formula, symmetry, theory, result
Ba2Ir2Ge2B, C2/m, r2SCAN, mean Bader charge on barium atoms 1.29 e; mean Bader charge on iridium atoms -1.17 e; mean Bader charge on germanium atoms -0.22 e; mean Bader charge on boron atoms 0.21 e
Ba2Au5Ga, I4mm, r2SCAN, mean Bader charge on barium atoms 1.39 e; mean Bader charge on gold atoms -0.68 e; mean Bader charge on gallium atoms 0.62 e